a-SiO₂/largely crystalline HfO₂ with a mixed PO_x–TaO_x layer (75% P, 25% Ta) by DFT (r2SCAN) (remark: a learned potential made the glass) → extra thickness 3.767 Å, relative energy per cation (crystalline oxide = 0) -0.506 eV